Computed values

compound, system, functional, thermoelectric power at 300 K and a carrier density of 1e+18 cm⁻³ [uV/K], thermoelectric power at 300 K and a carrier density of 1e+19 cm⁻³ [uV/K], thermoelectric power at 300 K and a carrier density of 1e+20 cm⁻³ [uV/K], thermoelectric power at 300 K and a carrier density of 1e+21 cm⁻³ [uV/K]
magnetoplumbite-type strontium hexaluminate, hole-type charge carriers, HSE06 + SOC, 566, 367, 170, 11